Calculated properties

optB88-vdW//rev-vdW-DF2 run on dissociation of adsorbed CH3OH into CH2OH* and H* on Ru(10-15) bearing 1.2 2,3-dimethyl-1,3-butadiene per nm², 1.69 nm² cell, dmbd: 2,3-dimethylbutadiene (remark: the same calculation in rev-vdW-DF2 missed its lab check on clean surfaces' barriers) finished: activation barrier relative to the adsorbed reactant = 0.48 eV, reverse reaction barrier with respect to separately adsorbed products = 0.96 eV
PBEsol on r2SCAN geometries run on NiAl (Pm-3m), Ir migration by the vacancy mechanism, starting from Ir on Al's site and a vacancy of Al, whose lowest pair has Ir moved to Ni's site (remark: not checked against measurements; a lower, disordered structure isn't counted; an upper bound; activation energies built on it missed their lab check) finished: activation energy for migration in three dimensions = 2.24 eV, peak energy of the highest impurity–vacancy exchange step, measured from the most strongly bound impurity–vacancy pair = 1.31 eV
transition-state theory on rev-vdW-DF2//r2SCAN+rVV10 run on α-cristobalite SiO2(101) with 4.9 single silanols per nm², etch step (*NH)2(*O)SiF + HF(g) + NH3(g) → (*NH)(*O)SiF2···*NH2 + NH3(g) (HF adding across the Si-N back bond, with NH3 as the proton's relay; NH in place of two of the site's O neighbours), 1.63 nm² cell (remark: r2SCAN+rVV10 missed its lab check on barriers; a higher saddle may lie on the way; the products lie above the transition state; the saddle covers only a later part of the step) finished: base-10 logarithm of the forward rate constant in s⁻¹ at 25 °C, with the adsorbed state as the initial state = 2.0, base-10 logarithm of the forward rate constant in s⁻¹ at 250 °C, with the adsorbed state as the initial state = 6.6, base-10 logarithm of the forward rate constant in s⁻¹ at 600 °C, with the adsorbed state as the initial state = 9.1
r2SCAN meta-GGA run on In-Ga-Zn oxide (amorphous, 3:1:1 metal atomic ratio), O atom (bonded to 2 In, 1 Ga and 1 Zn; 3.25 Å from the defect) at an O vacancy holding one H (charge +1; as H on metal; the missing O was bonded to 2 In and 2 Zn; nearest metals Zn at 1.7 Å, Zn at 1.8 Å, In at 2.5 Å, In at 2.7 Å and Zn at 3.6 Å) (remark: not checked against measurements; a learned potential made the glass; without the cell's charged background, about 0.2 eV higher per unit of positive charge; with the core hole its sign may differ) finished: initial-state O 1s binding energy relative to the average for oxygen in the defect-free film = 0.67 eV, ΔEB(O 1s, initial state) with respect to the same site in the defect-free cell = 0.14 eV
HSE06 on r2SCAN+rVV10 geometries run on a free-standing (101) film of 5 cation layers cut from polar orthorhombic (Pca21) HfO2, polar axis c, bare (remark: not checked against measurements; it may have no barrier to the lower form; only metastable; the k-mesh can miss a band edge) finished: Eea (positively polarised face) = 1.43 eV, electron affinity (negative polarization face) = 3.16 eV
PBEsol on HSE06 geometries run on monoclinic ZrO2, vanadium incorporated on the zirconium sublattice, charge 0, spin 1/2, about C1 symmetry, nucleus: O with 3 Zr at 2.14 to 2.34 Å and 1 V at 2.23 Å, 2.23 Å from the atom with the most spin finished: isotropic hyperfine interaction with the oxygen-17 nucleus = 2.90 MHz, ¹⁷O anisotropic hfi parameter (A∥ − a)/2 = -2.03 MHz, ¹⁷O nuclear quadrupole coupling e²Qq/h = -1.52 MHz, spin-up minus spin-down electron count in the atom's Voronoi cell = 0.006 electrons
PBEsol on HSE06 geometries run on nitrided SiO2 film on the polar 4H-SiC surfaces, interstitial H (charge 0; spin moment 1 μB; 2.1 Å into the 4H-SiC from the interface at the C face (000-1) of 4H-SiC; nearest its centre are H at 0.0 Å, C at 1.1 Å and C at 1.9 Å) in a stack (remark: atoms' shifts narrowly missed their lab check; one small model of the interface) finished: defect-induced initial-state N 1s CLS of a single atom at 3.3 Å from the centre of the defect = -0.01 eV, defect-induced initial-state C 1s CLS of a single atom at 3.3 Å from the centre of the defect = 0.05 eV, defect-induced initial-state Si 2p CLS of a single atom at 3.4 Å from the centre of the defect = 0.12 eV, defect-induced initial-state Si 2p CLS of a single atom at 3.5 Å from the centre of the defect = 0.04 eV
RPBE run on bcc-Mo Σ19 (116)[1-10] symmetric tilt grain boundary containing Ag, 1.63 at/nm² of solute (remark: the same calculation in r2SCAN missed its lab check) finished: min. E_seg, E(most stable segregation site) − E(most stable site in bulk Mo) = -1.29 eV
LAK on r2SCAN geometries run on amorphous In-Zn oxide (In:Zn = 5:1), In atom (bonded to 6 O at 2.13 to 2.43 Å), defect-free, quenched sample 7 (remark: such values missed their lab check, which had only other elements; a learned potential made the glass) finished: indium-115 quadrupolar coupling C_Q = 175 MHz
harmonic transition-state theory on rev-vdW-DF2 run on the reaction Al(CH3)F* → Al(CH3)* + F* on Al/Rh-terminated RhAl(110) precovered with 6.9 Al(CH3) per nm², 1.01 nm² cell (remark: this method missed its lab check on clean surfaces' barriers; the surface itself rearranges; the layer rearranges into a higher form than its reference, and a lower one may exist; the saddle has no imaginary mode on a rigid slab) finished: lg(k_rev/s⁻¹) at 300 °C, site-normalised, unit coverages = 2.1
r2SCAN on HSE06 geometries run on corundum (Al2O3), niobium incorporated on the aluminum sublattice (Nb(Al)), charge +1, spin 1/2, about C1 symmetry, nucleus: Al with 6 O at 1.82 to 2.01 Å, 2.87 Å from the atom with the most spin finished: e²qQ/h of ²⁷Al = -2.48 MHz, spin-up minus spin-down electron count in the atom's Voronoi cell = 0.004 electrons
ωB97M-V/SMD//B3LYP-D4 with 12 explicit outer waters run on [WO2F2(H2O)2]/[WOF2(OH)2]⁻ + H2O couple in water (remark: the method's mean absolute error on like measurements is 0.19 V) finished: E°_red (vs. SHE) = -0.66 V
r2SCAN meta-GGA run on amorphous gallium zinc oxide with an atomic Ga:Zn ratio of 2:1, O atom (bonded to 3 Ga; 2.63 Å from the defect) at an O vacancy holding two H (charge 0; as two H on metals; the missing O was bonded to 2 Ga and 1 Zn; nearest metals Ga at 1.7 Å, Zn at 1.8 Å, Ga at 2.1 Å, Ga at 3.0 Å and Ga at 3.3 Å) (remark: such values missed their lab check; a learned potential made the glass) finished: C_Q(¹⁷O) = 5.36 MHz, ηQ = 0.43
TASK on r2SCAN geometries run on BN in the cubic F-43m structure with 3.12% of the N atoms replaced by S (2.7×10²¹ cm⁻³), periodically doped with neutral impurities, r2SCAN cell parameters from before doping, excluding SOC (remark: not checked against measurements) finished: root-mean-square matrix element for electron scattering by dopants, multiplied by the cell volume, at wavevector transfer 1.74 Å⁻¹ and 0.00 eV from the band edge = 9 eV Å³
r2SCAN+rVV10 run on Zr(NMe2)4 adsorbed on Ge(100)-(2×1), with one OH and one H on each dimer, and every OH on the same side of the row, associative (non-dissociative) adsorption at 0.78 nm⁻² (remark: at best metastable, as a reacted form is lower in r2SCAN+rVV10) finished: adsorbate net charge from Bader analysis = 0.05 e, vacuum level shift upon adsorption = 0.13 eV
r2SCAN with semicore states run on amorphous gallium zinc oxide with an atomic Ga:Zn ratio of 5:1, O atom (bonded to 3 Ga at 1.84 to 2.03 Å) (the lower in coupling of 2 such), no defects, quench #4 (remark: such values missed their lab check; a learned potential made the glass; the sign means little, as η is near 1) finished: C_Q(¹⁷O) = -4.32 MHz